Simulation summary

According to ωB97M-V//r2SCAN+rVV10, InMe3 adsorbed on bare anatase TiO2(001) (coverage 0.78 per nm², reacted: split into InCH3 (on O) and 2 × CH3 (on Ti), 2 In-C bonds opened) (remark: not checked against measurements; the real surface's reconstruction is left out; the surface is metastable, as it has a lower form; other products may be lower) has a reactive adsorption energy from the gas (negative if exothermic) of -2.72 eV.
According to vdW-DF2, H<sub>2</sub>O<sub>2</sub> adsorbed on the bare (110) facet of Ta (coverage 0.81 per nm², reacted: split into 2 × OH (on Ta), 1 O-O bond opened) (remark: the same calculation in r2SCAN+rVV10 missed its lab check) has a reactive adsorption energy from the gas (negative if exothermic) of -7.26 eV.
According to rev-vdW-DF2//r2SCAN+rVV10, MoO<sub>2</sub>Cl<sub>2</sub> on clean monoclinic ZrO<sub>2</sub>(001) (coverage 0.93 per nm², reacted: split into MoO2Cl (on O and Zr) and Cl (on Zr), 1 Mo-Cl bond opened) (remark: not checked against measurements; the surface is metastable, as it has a lower form; other products may be lower) has a reactive adsorption energy from the gas (negative if exothermic) of -3.24 eV.
At the ωB97M-V//r2SCAN+rVV10 level, F<sub>2</sub> on GaN(0001) terminated by a 3:1 mix of OH and H<sub>2</sub>O on the top Ga atoms (coverage 0.95 per nm², reacted: split into 2 × F (on Ga), 1 F-F bond opened) (remark: not checked against measurements; the slab has an unscreened polarization field; the surface is metastable, as it has a lower form; other products may be lower) shows a reactive adsorption energy from the gas (negative if exothermic) of -2.96 eV.
According to rev-vdW-DF2//r2SCAN+rVV10, F<sub>2</sub> adsorption complex on hydroxylated wz-ZnO(10-10) (3.0 terminal OH/nm², 3.0 bridging OH/nm², 3.0 H<sub>2</sub>O/nm²) (coverage 0.75 per nm², reacted: split into OHF (with OH from the surface, unbound) and F (on Zn), 1 F-F bond opened) (remark: not checked against measurements; other products may be lower) has a reactive adsorption energy from the gas (negative if exothermic) of -2.11 eV.